Computed values

At the PET-MAD-S 1.6 (machine-learned potential) level, GaAl2N3 (space group Cm) (+3% uniaxial strain along [100]) shows a cell volume per atom of 11 Å^3/atom.